Simulation summary

## Mn5Au (space group P-62m)
AM05+SOC results
net magnetization: 3.07 μ_B/atom